Task: estimate the r²SCAN+rVV10 result for C2H10As2N2O4 (No. 15).
Answer: heat of formation -0.63 eV per atom

Task: estimate the r²SCAN+rVV10 result for HgBiAs (No. 156).
Answer: heat of formation 0.05 eV per atom

Q: What does r²SCAN+rVV10 give for CaAgScTe3 (No. 63)?
A: The heat of formation is -1.20 eV per atom.

Task: estimate the r²SCAN result for Li4P2S6 (No. 164).
Answer: heat of formation -1.02 eV per atom

Task: estimate the r²SCAN result for Ti2PtGa (No. 123).
Answer: heat of formation -0.67 eV per atom

Q: What does r²SCAN+rVV10 give for CdAl2Te3Se (No. 1)?
A: The heat of formation is -0.64 eV per atom.

Task: estimate the r²SCAN+rVV10 result for Rb4NiAs2 (R-3m).
Answer: heat of formation -0.40 eV per atom

Q: What does r²SCAN give for MoNi4Pt3 (I4/mmm)?
A: The heat of formation is -0.11 eV per atom.

Task: estimate the r²SCAN+U result for W4O4(PO4)5 (No. 9).
Answer: heat of formation -2.30 eV per atom

Task: estimate the r²SCAN+rVV10 result for K2ThBr8 (No. 12).
Answer: heat of formation -1.57 eV per atom

Task: estimate the r²SCAN+rVV10 result for Tl3CeSb2Te6 (No. 12).
Answer: heat of formation -0.56 eV per atom

Task: estimate the r²SCAN+U result for Sr3PuO6 (R-3).
Answer: heat of formation -3.08 eV per atom
In experiments on Sr3PuO6 (phase not stated), the formation enthalpy is -3042.1 kJ/mol (single crystal, 298.15 K).